compound & symmetry & system & theory & remark & result \\
\hline
elementary step CH$_3$N(CH)CH* → CH$_3$NCH* + CH* on RuAl(110) with mixed Al/Ru termination & - & - & rev-vdW-DF2 & this method missed its lab check & barrier height from the adsorbed reactant to the transition state 0.52 eV \\
gaseous Te(NHMe)(NEtMe) & - & name: (ethylmethylamido)(methylamido)tellurium & binary-encounter-Bethe (BEB) theory on G0W0 levels//ωB97X-D3(BJ) & not checked against measurements & electron energy E$_{max}$ at peak ionization cross section 68 eV \\
hydroxylated m-ZrO$_2$($\bar{1}$11) slab with 4.5 bridge-bonded OH per nm² of surface & - & Zr atom (bonded to 4 N, and to 2 O of the surface) of intact adsorbed Zr(NEtMe)4, areal coverage of 0.75 per square nanometer & r2SCAN ΔSCF on r2SCAN+rVV10 geometries & its lab check passed, but had no case like this; a bond of the surface opens; less sure for a transition metal in a compound & Zr 3d5/2 chemical shift referenced to the substrate's own Zr 3d5/2 line -0.38 eV; initial-state component of the Zr 3d5/2 binding energy shift with respect to the substrate line -0.11 eV; Zr 3d5/2 final-state shift vs. the substrate line -0.27 eV \\
a single Ni adatom at a B step (with a triangular microfacet) of Cu(111) & - & - & transition-state theory on RPBE with r2SCAN+rVV10's prefactor & the same calculation in r2SCAN+rVV10 missed its lab check on barriers; only a scale, as the barrier is under 3 kT & rate constant k(25 °C) per path for terrace hops 4.1e+11 s⁻¹; rate constant k(100 °C) per path for terrace hops 5.7e+11 s⁻¹; rate constant k(250 °C) per path for terrace hops 8.3e+11 s⁻¹; rate constant k(400 °C) per path for terrace hops 1e+12 s⁻¹ \\
tetragonal BaTiO$_3$ & - & K$_{i}$ & r2SCAN & the perfect host is probably unstable at 0 K & Bader charge of the K atom in charge state +1 0.69 e \\
GaN & - & Be$_{Ga}$-F$_{i}$ associate, charge -1, spin 1/2, about Cs symmetry, nucleus: F with 1 Be at 1.54 Å, part of the defect, 2.05 Å from the atom with the most spin & HSE06 & in a test radical the isotropic part was over 25% off the all-electron value & isotropic ¹⁹F hyperfine coupling constant 532 MHz; ¹⁹F dipolar hyperfine coupling T (A∥ = A$_{iso}$ + 2T) 205 MHz \\
amorphous oxide of In and Zn in the atomic ratio 1:5 & - & O atom (bonded to 3 In and 1 Zn at 1.96 to 2.44 Å), quenched, defect-free, sample ID 5 & r2SCAN & such values missed their lab check; a learned potential made the glass & C_Q (e²qQ/h) of ¹⁷O 2.69 MHz; asymmetry parameter η of the electric field gradient tensor 0.44 \\
cubic Mg$_3$CdTe$_4$ & P$\bar{4}$3m & Zr$_{Mg}$, atomically ordered alloy, each species in equilibrium with its pure elemental phase & HSE06 & a hybrid suits this metal reservoir poorly; not checked against measurements & midgap formation energy 1.38 eV; lowest-formation-energy charge state at midgap 1 e; formation energy at the VBM for charge state +2 -1.05 eV; formation energy at the VBM for charge state +1 0.00 eV; formation energy at the VBM for charge state 0 1.94 eV \\
beta-Ga$_2$O$_3$ & C2/m & Cl$_{O}$-N$_{O}$ associate, charge +1, spin 1/2, on the O site with 3 Ga at a mean 1.91 Å and the O site with 3 Ga at a mean 1.87 Å, about C1 symmetry, nucleus: Ga with 4 O at 1.82 to 1.88 Å, 3.4 Å from the atom with the most spin & DD-PBE0 on HSE06 geometries & the isotropic part lacks core polarization & ⁶⁹Ga isotropic hyperfine coupling -6.78 MHz; axial hyperfine coupling constant b of ⁶⁹Ga (with A∥ = a + 2b) 0.39 MHz \\
gaseous AlMe2(hmds) & - & name: (bis(trimethylsilyl)amido)dimethylaluminium & G0W0@ωB97X-D3(BJ)//ωB97X-D3(BJ) & not checked against measurements & E$_B$ of occupied level 14 (numbered from the HOMO, degenerate levels grouped) 21.8 eV; E$_B$ of occupied level 15 (numbered from the HOMO, degenerate levels grouped) 22.1 eV; E$_B$ of occupied level 16 (numbered from the HOMO, degenerate levels grouped) 22.5 eV; E$_B$ of occupied level 17 (numbered from the HOMO, degenerate levels grouped) 22.9 eV; E$_B$ of occupied level 18 (numbered from the HOMO, degenerate levels grouped) 24.7 eV \\
monoclinic HfO2 & P21/c & Br on O's site, charge +2, spin 1/2, on the O site with 3 Hf at a mean 2.08 Å, about C1 symmetry, nucleus: Hf with 7 O at 2.06 to 2.31 Å and 1 Br at 2.86 Å, 2.17 Å from the atom with the most spin & r2SCAN on HSE06 geometries & this charge is never the stable one; the isotropic part lacks core polarization & ¹⁷⁷Hf Fermi contact hyperfine interaction -10.7 MHz; ¹⁷⁷Hf anisotropic hyperfine parameter b (A∥ = a + 2b) -0.43 MHz \\
h-BN & P63/mmc & Si on B's site next to interstitial H, at the measured lattice, charge 0, atom: N with 2 B at 1.43 Å and 1 Si at 1.68 Å, 1.7 Å from the defect & r2SCAN ΔSCF & such values missed their lab check & N 1s binding energy shift with respect to the pristine bulk -0.36 eV; N 1s initial-state CLS vs. defect-free bulk -0.39 eV; final-state contribution to the N 1s core-level shift relative to the perfect crystal 0.03 eV \\